First-principles data

Task: estimate the ωB97M-V without VV10//ωB97X-D3(BJ) result for gaseous allyl (name: allyl radical).
Answer: permanent dipole moment 0.05 D

Task: estimate the ωB97X-D3(BJ) result for gaseous MoO2(NHSiH2NHSiH2Br)Br.
Answer: total dipole moment 3.38 D